Computed values

Crystal  Case  Method  Result
gaseous SnH2(CO)  name: carbonyldihydridotin  ωB97M-V//ωB97X-D3(BJ)  weight of Sn-centered 5p orbitals in the vertical-ionization hole orbital 53 %; weight of Sn-centered 5s orbitals in the vertical-ionization hole orbital 22 %; weight of H-centered 1s orbitals in the vertical-ionization hole orbital 18 %; rms radius of the hole orbital for vertical ionization 1.8 angstrom
gaseous SnH3(SiMe3)  name: trihydrido(trimethylsilyl)tin  ωB97M-V//ωB97X-D3(BJ)  weight of Sn-centered 5p orbitals in the vertical-ionization hole orbital 35 %; weight of Si-centered 3p orbitals in the vertical-ionization hole orbital 27 %; weight of H-centered 1s orbitals in the vertical-ionization hole orbital 18 %; weight of C-centered 2p orbitals in the vertical-ionization hole orbital 12 %; rms radius of the hole orbital for vertical ionization 2.1 angstrom
gaseous SnH2(AsH3)  name: (arsine)dihydridotin  ωB97M-V//ωB97X-D3(BJ)  weight of Sn-centered 5p orbitals in the vertical-ionization hole orbital 54 %; weight of Sn-centered 5s orbitals in the vertical-ionization hole orbital 24 %; weight of H-centered 1s orbitals in the vertical-ionization hole orbital 19 %; rms radius of the hole orbital for vertical ionization 1.9 angstrom
gaseous Sn(vinyl)3  name: trivinyltin  ωB97M-V//ωB97X-D3(BJ)  weight of Sn-centered 5p orbitals in the vertical-ionization hole orbital 57 %; weight of C-centered 2p orbitals in the vertical-ionization hole orbital 22 %; weight of Sn-centered 5s orbitals in the vertical-ionization hole orbital 13 %; rms radius of the hole orbital for vertical ionization 2.1 angstrom
gaseous SnMe2(NMe2)  name: (dimethylamido)dimethyltin  ωB97M-V//ωB97X-D3(BJ)  weight of Sn-centered 5p orbitals in the vertical-ionization hole orbital 46 %; weight of Sn-centered 5s orbitals in the vertical-ionization hole orbital 17 %; weight of C-centered 2p orbitals in the vertical-ionization hole orbital 13 %; weight of N-centered 2p orbitals in the vertical-ionization hole orbital 12 %; weight of H-centered 1s orbitals in the vertical-ionization hole orbital 6 %; rms radius of the hole orbital for vertical ionization 2.0 angstrom
gaseous SnMeEt  name: ethyl(methyl)tin  ωB97M-V//ωB97X-D3(BJ)  weight of Sn-centered 5p orbitals in the vertical-ionization hole orbital 44 %; weight of C-centered 2p orbitals in the vertical-ionization hole orbital 26 %; weight of Sn-centered 5s orbitals in the vertical-ionization hole orbital 20 %; weight of H-centered 1s orbitals in the vertical-ionization hole orbital 7 %; rms radius of the hole orbital for vertical ionization 2.0 angstrom
gaseous SnH2(NHMe2)  name: (dimethylamine)dihydridotin  ωB97M-V//ωB97X-D3(BJ)  weight of Sn-centered 5p orbitals in the vertical-ionization hole orbital 57 %; weight of Sn-centered 5s orbitals in the vertical-ionization hole orbital 23 %; weight of H-centered 1s orbitals in the vertical-ionization hole orbital 17 %; rms radius of the hole orbital for vertical ionization 1.8 angstrom
gaseous Sn(tBu)(NMe2)  name: (tert-butyl)(dimethylamido)tin  ωB97M-V//ωB97X-D3(BJ)  weight of Sn-centered 5p orbitals in the vertical-ionization hole orbital 40 %; weight of C-centered 2p orbitals in the vertical-ionization hole orbital 34 %; weight of Sn-centered 5s orbitals in the vertical-ionization hole orbital 12 %; weight of H-centered 1s orbitals in the vertical-ionization hole orbital 9 %; rms radius of the hole orbital for vertical ionization 2.1 angstrom